{"formula": "In2NbBr6", "sg": "C2/m", "xc": "MACE-MPA-0 (machine-learned potential)", "softest optical mode frequency at q = 0 (negative if unstable) [cm-1]": -25.92}
{"formula": "In5N3As2", "sg": "I4/mmm", "xc": "PET-OMAD-S (machine-learned potential)", "softest optical mode frequency at q = 0 (negative if unstable) [cm-1]": -100.8}
{"formula": "Gd3O2F4", "sg": "I4/mmm", "xc": "SevenNet-0 (machine-learned potential)", "softest optical mode frequency at q = 0 (negative if unstable) [cm-1]": -35.85}
{"formula": "C5H6O2", "sg": "P2_1/c", "xc": "HSE06+D3(BJ)", "remark": "doubtful: the cell isn't fully relaxed", "softest optical mode frequency at q = 0 (negative if unstable) [cm-1]": 22.69}
{"formula": "NaLi2LaBi2", "sg": "P-3m1", "xc": "optB88-vdW", "softest optical mode frequency at q = 0 (negative if unstable) [cm-1]": 65.01}
{"formula": "Cu7PtIn", "sg": "Imm2", "xc": "MACE-MPA-0 (machine-learned potential)", "softest optical mode frequency at q = 0 (negative if unstable) [cm-1]": 83.92}
{"formula": "SrMg5", "sg": "P6/mmm", "xc": "HSE12s", "softest optical mode frequency at q = 0 (negative if unstable) [cm-1]": 69.55}
{"formula": "PbH3BrClF", "sg": "Pnma", "case": "P = 1 GPa", "xc": "rVV10", "softest optical mode frequency at q = 0 (negative if unstable) [cm-1]": 17.21}